Al2CPdTa3 in Fd-3m by DFT (r2SCAN) → d_NN(Ta–C) 2.18 Å, d_NN(Pd–Al) 2.55 Å
IrTaTiV in F-43m, Ir-193 Mossbauer data by DFT (r2SCAN) → Ir isomer shift δ (vs. Ir metal) 1.79 mm/s, Mössbauer quadrupole splitting of iridium 0.00 mm/s